First-principles data

formula, space group, system, functional, calculated band gap [eV], measured
ZnMg5O6, "P-6m2, No. 187", -, optB88-vdW, 2.47, -
AlInPSb, "P3m1, No. 156", -, r²SCAN, 0.00, -
HgCdAsCl, "P3m1, No. 156", -, HSE, 0.00, -
zinc-blende ZnS, -, -, GGA-PBE, 2.01, "band gap 3.7 eV (zincblende, 300 K)"
alpha-cristobalite-type CO2, -, at 9 GPa, HSE06@PBE, 9.05, -
Ca5As3H, "P63/mcm, No. 193", +1% biaxial strain in the (0001) plane, B3LYP, 1.52, -
MgPtAgGa, F-43m, -, GGA-PBE, 0.00, -
RuLaBa2Se6, "R-3, No. 148", at 1.5 GPa, GGA-PBE, 0.00, -